Calculated properties

(010) WGeAs surface in C2/m, #12, 9.8 Å film; r2SCAN+SOC; work function φ: 4.9 eV
(100) Fe₄Pt₂Pd₂Ni surface in C2/m, #12, 21.5 Å film; r²SCAN; work function φ: 4.4 eV